- amorphous InGaZnO4 (cooled at 3 K/ps), O atom (bonded to 3 Ga; 3.16 Å from the defect) at an O vacancy holding two H (charge +2; as one H on metal and a hydroxyl; the missing O was bonded to 2 In and 1 Zn; nearest metals In at 2.1 Å, Zn at 2.1 Å, In at 2.2 Å, Ga at 2.9 Å and Zn at 3.4 Å): HSE06 on r²SCAN geometries (remark: such values missed their lab check; a learned potential made the glass) ¹⁷O quadrupole coupling C_Q (eQV_zz/h) 6.33 MHz